Computed values

PtRuV2 [No. 65]
functional: r²SCAN
heat of formation: -0.5 eV atom⁻¹

CaNi4Ga8 [I4/mmm], (101) surface, no spin
functional: r²SCAN
γ_surf: 1.2 J/m2

AsLa3O [No. 221]
functional: r²SCAN+rVV10
heat of formation: -1.7 eV atom⁻¹

Nb2O12Y5 [No. 12]
functional: r²SCAN
largest atom-resolved magnetic moment: 0.18 μ_B
saturation magnetisation μ_0M_s: 0.00 T
energy change from FM to the most stable non-FM ordering: -17 meV per magnetic atom